DFT results

diamond cubic Si (#227), (Al_Si + Au_Si) complex, charge -2, atom: Au with 3 Si at 2.36 Å and 1 Al at 2.47 Å, part of the defect by r2SCAN ΔSCF (remark: such values missed their lab check, which had only other elements; the reference defect: the ground state's spin is unsure; one k-point can split like atoms by about 0.3 eV; the frozen core may make Au's shifts too large) → initial-state term of ΔE_B(Au 4f) (reference: Au on the Si site, defect charge -1) -0.49 eV
SiH2(NEt2)2 adsorbed on Mo(110), with half a layer of O in threefold hollows (2×1), molecular adsorption, coverage 0.55 nm⁻² by r2SCAN+rVV10 (remark: at best metastable, as a reacted form is lower in r2SCAN+rVV10) → shortest adsorbate–surface H–Mo distance 1.94 Å, largest change in Si-H bond length on adsorption 0.153 Å, largest change in Si-N bond length on adsorption -0.024 Å, largest change in C-N bond length on adsorption 0.011 Å
surface decomposition of CH2N* to CH2* + N* on the Si termination of CoSi2(111) by harmonic transition-state theory on optB88-vdW//rev-vdW-DF2 (remark: the same calculation in rev-vdW-DF2 missed its lab check on barriers) → base-10 logarithm of the forward reaction rate constant in s⁻¹ at 200 °C -6.6, base-10 logarithm of the forward reaction rate constant in s⁻¹ at 300 °C -3.3, base-10 logarithm of the forward reaction rate constant in s⁻¹ at 400 °C -0.9
monoclinic P21/c phase of HfO2 with 3.12% uncompensated vacancies on the O sublattice, pseudomorphic to the polar phase's (111) plane biaxially strained by -2%, adopting its own minimum-energy orientation, Hf32O62 cell by HSE06 on r2SCAN+rVV10 geometries (remark: not checked against measurements; the monoclinic phase is strongly distorted) → calculated bandgap energy (counting any defect levels) 2.11 eV
interstitial O in a-InGaZnO4 cooled at a rate of 3 K ps⁻¹, at a site where it rests at charge 0 as a peroxide ion, with O bonded to Zn at 1.97 Å, Ga at 2.11 Å, In at 2.29 Å, and O bonded to Zn at 2.08 Å, Zn at 2.14 Å by DD-PBE0 (remark: a learned potential made the glass; not checked against measurements, and a related check on crystals missed; a single hole may be bound too weakly; one site in one model) → (-/2-) charge transition level below the CBM 1.68 eV, (-/2-) charge transition level above the VBM 1.85 eV
clean Ru(0001) surface, bis(cyclopentadienyl)ruthenium adsorbed on a full inhibitor layer of butanal (bound by butanal → C4H7O* + ½ H2; 3.8 per nm²), supercell area of 1.57 nm² by rev-vdW-DF2//r2SCAN+rVV10 (remark: not checked against measurements) → molecular E_ads, negative for exothermic adsorption -0.61 eV
non-crystalline In-Zn oxide of metal composition In:Zn = 1:3, Zn atom (bonded to 4 O; 2.79 Å from the defect) at an O vacancy holding one H (charge -1; as H on metal; the missing O was bonded to 1 In and 3 Zn; nearest metals Zn at 1.5 Å, Zn at 2.0 Å, Zn at 2.1 Å, In at 2.1 Å and In at 3.5 Å) by r²SCAN (remark: not checked against measurements; a learned potential made the glass; it may ionize in a larger cell; metals trap two of the electrons, and in HSE06 such forms are almost never as stable as charge +1; without the cell's charged background, about 0.2 eV higher per unit of positive charge; with the core hole its sign may differ) → initial-state Zn 1s binding energy relative to the average for zinc in the defect-free film 0.37 eV, Zn 1s binding energy shift without final-state effects, relative to the same atom in the absence of the defect 0.13 eV
hexagonal Os (#194), free-standing 1.08 nm thick (0001) film, 5 monolayers by r²SCAN (remark: this method missed its lab check on elements' work functions) → Φ 5.30 eV
cubic NiAl (#221), free-standing 1.29 nm thick (100) film, 9-layer slab, Al-terminated on both sides by r²SCAN → separation of atomic planes 1 and 2 from the top after relaxation 1.326 Å, separation of atomic planes 2 and 3 from the top after relaxation 1.489 Å, separation of atomic planes 3 and 4 from the top after relaxation 1.450 Å
unsupported (110) nanosheet comprising 4 cationic layers of t-HfO2 (P42/nmc), top and bottom surfaces each with 2 H2O added per 26 Å², Miller indices of the 3.6 × 3.6 × 5.2 Å cell by PBEsol on r2SCAN+rVV10 geometries (remark: not checked against measurements; sensitive to the arrangement of H) → absolute difference in E_vac between the top and bottom surfaces 0.00 eV
non-crystalline Ga-Zn oxide of metal composition Ga:Zn = 5:1, Ga atom (bonded to 5 O; 3.78 Å from the defect) at an O vacancy (charge 0; the missing O was bonded to 3 Ga; nearest metals Ga at 1.6 Å, Ga at 1.6 Å, Ga at 2.3 Å, Ga at 3.3 Å and Ga at 3.7 Å) by r²SCAN (remark: such values missed their lab check; a learned potential made the glass) → ⁷¹Ga C_Q -14.1 MHz, EFG asymmetry parameter η 0.85
isolated neutral Ne–Mn diatomic system, lowest electronic state found, classical scattering, repulsive part of the potential, vs. center-of-mass energy by scalar-relativistic LDA (remark: not checked against measurements) → elastic momentum-transfer cross section Q_m at 100 eV 2.52 Å², elastic momentum-transfer cross section Q_m at 300 eV 1.36 Å², elastic momentum-transfer cross section Q_m at 1000 eV 0.653 Å², elastic momentum-transfer cross section Q_m at 3000 eV 0.295 Å²
bilayer SnS2 stacked AbC AcB with one layer rotated in plane by 180°, P_⊥ = 4 GPa, sites bottom → top, anions uppercase by rev-vdW-DF2 with spin-orbit coupling (remark: not checked against measurements) → mean on-site electrostatic potential of the top layer with respect to that of the bottom layer 61.3 mV
hydroxylated α-cristobalite SiO2(101) (single silanols, 4.9 OH/nm²), O atom (in C2H7HfO3Zn; bonded to H and Hf; accepting an H bond from O) of the adsorbed product of the step Hf-O-H* + ZnEt2 → Hf-O-ZnEt* + C2H6 (earlier: HfCl4 binds at O-H and loses Cl as HCl, then H2O replaces the grafted group's Cl with OH, releasing HCl (three times)), adsorbate coverage of 0.61 per nm² by r2SCAN on r2SCAN+rVV10 geometries (remark: the product may have lower forms) → ground-state Bader charge of O -1.34 e, Bader charge of O with the core hole (hole charge included) -0.78 e, number of electrons gained by the adsorbate on core-hole formation from Bader analysis, which overestimates the charge transfer 0.16
YNi12B6 (R-3m), r2SCAN structure by PBEsol + Boltzmann transport with a constant relaxation time (remark: the same calculation in r2SCAN missed its lab check on Hall coefficients for a constant mean free path) → low-field ordinary Hall constant at 295 K for a field applied along the a direction (positive if hole-like) -0.869 ×10⁻¹⁰ m³/C, 295 K low-field ordinary Hall coefficient (B along c, electrons negative, holes positive) 1.54 ×10⁻¹⁰ m³/C, ordinary R_H at 295 K (low-field limit, directional average, negative if electron-like) -0.067 ×10⁻¹⁰ m³/C
La substituting for Hf at the 180° domain wall on (010) in ferroelectric orthorhombic (Pca2_1) Hf0.5Zr0.5O2, tetragonal motif maintained, polar layers lined up, layer-by-layer cation alternation along the c axis, -1 charge state, defect at x = 0, y = 0, z = 0 of the nonpolar parent cell, 1 defect per 53 Å² of domain wall by r2SCAN+rVV10 (remark: not checked against measurements; the wall slides freely from some places; uncorrected for its images' field, which can attract the wall) → E_b to the domain wall (positive if attractive) 0.184 eV